DFT results

| formula | space group | functional | bulk modulus [GPa] |
|---|---|---|---|
| L12 Au3Pt | - | r2SCAN | 178 |
| Al3GaO11PbPt2 | P63mc | r2SCAN | 175 |
| AgB3Mg2 | P-3m1 | r2SCAN | 119 |
| Pt2VO6 | P42/mnm | r2SCAN+U | 265 |
| AgS2Sc | P3m1 | r2SCAN+rVV10 | 77 |
| GaIn2Ni3 | P-6m2 | r2SCAN | 126 |
| Nb3O8Sr | Amm2 | r2SCAN | 196 |
| B3NZr3 | R-3m | r2SCAN | 217 |